Simulation summary

Sr2FeRuO6 (Fm-3m); DFT (r2SCAN); transverse speed of sound in a polycrystal 3.997 km/s; elastic Debye temperature 576.1 K
Ag2CdSiS4 (Pmn2_1), S-site Cl (Cl(S)) (site 1 of 3), 1 out of 16; hybrid DFT (HSE06) (remark: doubtful: it includes the strain energy of another functional's geometry); substitution energy 1.44 eV
Co2PdNi2 (I4/mmm), (101) face, t_film = 10.0 Å; DFT-PBEsol; magnetic moment 1.07 μB per atom
ZrS2I2 (C2/m), 2D sheet, thickness of 4 layers; MACE-MPA-0+D3(BJ) (machine-learned potential); cleavage energy 0.26 J/m²
Th3Pt4 (R-3), neutral vacancy on the Pt sublattice (V(Pt)) (site 3 of 3), 28-atom supercell, Th-rich conditions; DFT-PBEsol; formation energy 0.44 eV
CoIn2 (Fddd), (010) face, t_film = 4.7 Å; HSEsol; density of states within about 0.2 eV of the Fermi level 0.331 states/eV per atom; spin polarisation near the Fermi level -7.58 %; largest spin moment on one atom 1.815 μB
BaAgSeF (P4/nmm), (100) face, t_film = 4.3 Å; hybrid DFT (HSE06); computed smallest direct gap 2.088 eV
Ba4PBiO (I4mm), (100) surface, 10.2 Å film; DFT-PBEsol; ionization energy 2.07 eV
HfTiGe2O8 (Cm), neutral vacancy on the Ge sublattice (V(Ge)) (site 1 of 2), vs. pure elements, 36 atoms/cell; OFR2 (remark: doubtful: it includes the strain energy of another functional's geometry); formation energy 10.64 eV
CaRuP, slab model of the (100) surface, ~12 Å thick, indexed on the ordered crystal's axes, outermost Ca replaced by La; DFT-PBEsol; density of states within about 0.2 eV of the Fermi level 0.553 states/eV per atom
YScPd2Ga2 (P-3m1), (10-10) face, t_film = 11.4 Å; DFT (r2SCAN); computed band gap 0.00 eV
rutile VO2 (P4_2/mnm), vanadium-site La (La(V)), 1 out of 8; HISS; net spin moment of the cell 6 μB; largest spin moment on one atom 1.653 μB